Calculated properties

We ran transition-state theory on RPBE//r2SCAN+rVV10 on the reaction Si4H10(g) → Si2H5* + Si2H5* (dissociative adsorption) at the two atoms of one dimer (bare Ge and bare Ge) on H/Ge(001)-(2×1), H-covered everywhere but the reaction site (2.56 nm² cell) (remark: r2SCAN+rVV10 missed its lab check on barriers) and found that its log10 of the number of barrier crossings per second per free site from the gas at 1 Torr, 300 °C is -10.3, its log10 of the number of barrier crossings per second per free site from the gas at 1 Torr, 400 °C is -8.8 and its log10 of the number of barrier crossings per second per free site from the gas at 1 Torr, 500 °C is -7.7.

When the etch step (*Si)2(*SiH)Si(OH) + HCl(g) → (*Si)2SiCl(OH) + *SiH2 (HCl breaking the Si-Si dimer bond) on Si(100)-(2×1):H,OH in which every dimer carries one OH and one H and every OH sits on the same side of the row (1.18 nm² cell) is calculated with transition-state theory on RPBE//r2SCAN+rVV10 (remark: r2SCAN+rVV10 missed its lab check on barriers), the common logarithm of the reaction frequency per free site in s⁻¹ at 25 °C, gas supplied at 1 Torr is -14.4, the common logarithm of the reaction frequency per free site in s⁻¹ at 250 °C, gas supplied at 1 Torr is -7.2, the common logarithm of the reaction frequency per free site in s⁻¹ at 600 °C, gas supplied at 1 Torr is -3.2 and the log10 of the unimolecular rate constant in s⁻¹ at 25 °C, adsorbed state to transition state is -6.2.

When the reaction GeCl4(g) → GeCl3* + Cl* (dissociative adsorption; GeCl3 goes to the Ge atom and Cl to the Si atom) at the two atoms of one dimer (bare Si and bare Ge) on H/Si(001)-(2×1), H-covered everywhere but the reaction site (2.36 nm² cell) is calculated with transition-state theory on r2SCAN+rVV10 (remark: this method missed its lab check on barriers), the log10 of the number of barrier crossings per second per free site from the gas at 1 Torr, 400 °C is 3.5, the log10 of the number of barrier crossings per second per free site from the gas at 1 Torr, 600 °C is 3.1, the log10 of the number of barrier crossings per second per free site from the gas at 1 Torr, 800 °C is 2.9, the log10 of the number of barrier crossings per second per free site from the gas at 1 Torr, 1000 °C is 2.8, the log10 of the rate coefficient in s⁻¹ for crossing the barrier out of the adsorbed state at 400 °C is 11.6 and the log10 of the rate coefficient in s⁻¹ for crossing the barrier out of the adsorbed state at 600 °C is 11.8.

We ran transition-state theory on HSE06-D3(BJ)//r2SCAN+rVV10 on the etch step (*O)SiF3 + CH3F(g) → *OCH3 + SiF4(g) (CH3F breaking the last Si-O back bond; once the site has reacted with 1 HF) on a-SiO2 surface at a coverage of 4.1 F nm⁻² (at the Si that starts bonded to F at 1.56, F at 1.57, F at 1.57 and O at 1.61 Å, whose 1.61 Å bond breaks, 1.45 nm² cell) (remark: r2SCAN+rVV10 missed its lab check on barriers; one patch of a glass that a learned potential made; one site of one small amorphous model; the surface is metastable, as it has a lower form) and found that its decadic logarithm of the barrier-crossing frequency per vacant site in s⁻¹ from the gas at 1 Torr and 25 °C is -38.4, its decadic logarithm of the barrier-crossing frequency per vacant site in s⁻¹ from the gas at 1 Torr and 250 °C is -21.3, its decadic logarithm of the barrier-crossing frequency per vacant site in s⁻¹ from the gas at 1 Torr and 600 °C is -11.9 and its common logarithm of the rate coefficient in s⁻¹ for crossing the barrier from the adsorbed state at 25 °C is -30.1.